DFT results

Crystal; Symmetry; Functional; Shear modulus of elasticity [GPa]; Young modulus [GPa]; experiment
NaBa4Cd3; P4/mmm; r²SCAN; 10; 25; -
titanium tungsten oxide Ti₃W₂O₁₂; Pbcn; r²SCAN; 32; 81; -
barium lanthanum copper telluride BaLaCuTe₃; Pnma; r²SCAN; 19; 47; -
L12 TaRh₃; -; r²SCAN; 166; 417; -
Ho₂Hg₃Pb₃ intermetallic; Pmmm; r²SCAN; 17; 48; -
half-Heusler MgCuBi; F-43m; r²SCAN; 34; 88; -
CaFeSi₂O₆; C2/c; r²SCAN; 57; 147; shear modulus 61 GPa (hedenbergite, single crystal, 298 K, isotropic average)
In7AlP8; F-43m; r²SCAN; 36; 92; -
cubic cadmium difluoride; -; r²SCAN; 35; 94; shear modulus 33 GPa
Sc₅Ag₃ intermetallic; P4/mmm; r²SCAN; 35; 91; -
TaV2C; C2/m; r²SCAN; 85; 226; -
thallium lanthanum telluride TlLaTe₄; P4/nbm; r2SCAN+rVV10; 18; 45; -
Y3Si5ON9; Pbcm; r²SCAN; 118; 291; -
CuAgZn2; Fm-3m; r²SCAN; 25; 69; -
AlGeSe₃; R-3; r2SCAN+D4; 21; 53; -
molybdenum telluride Mo₃Te₄; R-3; r²SCAN; 15; 39; -
beta-brass (CuZn); -; r²SCAN; 41; 111; "shear modulus 36.9 GPa (298 K, Hill average of single-crystal elastic constants, ultrasonic); CuZn (bcc): Young's modulus 98.067 GPa (polycrystal)"
CdGe₂O₅; P-1; r²SCAN; 64; 167; -
KWSbO6; Ima2; r2SCAN+rVV10; 69; 170; -
melilite-type distrontium zinc disilicate; -; r²SCAN; 47; 122; -
Y₂FeSbO₇; Imma; r²SCAN; 101; 256; -
terbium manganese carbide Tb₂MnC₄; Ibam; r²SCAN; 57; 149; -
Pd₂CuCd intermetallic; P4/mmm; GGA-PBEsol; 46; 126; -
Mg₂RhAg intermetallic; P4/mmm; r²SCAN; 42; 110; -
copper gold sulfide CuAuS; Pbcm; r²SCAN; 8; 23; -
calcium copper vanadium oxide CaCu₂V₂O₈; P-1; r2SCAN+U; 34; 90; -
magnesium cadmium selenide MgCd₃Se₄; I-42m; r2SCAN+rVV10; 15; 41; -
manganese indium bromide MnInBr₃; Pnma; r2SCAN+U+rVV10; 12; 30; -
thulium palladium germanide Tm₃Pd₄Ge₄; Immm; r²SCAN; 65; 167; -
sodium indium sulfide Na₅InS₄; P2₁/m; r2SCAN+rVV10; 13; 33; -
strontium iridium boride SrIr₄B₄; P4₂/n; r²SCAN; 86; 230; -
antiperovskite Lu₃AlC; Pm-3m; r²SCAN; 82; 191; -